When the gas-phase dissociative electron attachment e⁻ + Zr(NHtBu)(OMe)3 → Zr(OMe)3 + NHtBu⁻ is calculated with ωB97M-V//ωB97X-D3(BJ) (remark: not checked against measurements), the thermochemical threshold energy at 0 K is 3.28 eV.